Calculated properties

Within r2SCAN's bands fitted to HSE06's (with spin-orbit coupling), MgAg2GeTe4 (#82) is found to have a band-gap energy of the bands employed, from HSE06 with spin-orbit coupling (SOC) of 0.93 eV. Zn4O3S (#121) was studied in r2SCAN, where its crystal density equals 5.27 g cm⁻³, its energy relative to competing phases equals 67 meV atom⁻¹ and its cohesion energy equals 3.55 eV/atom.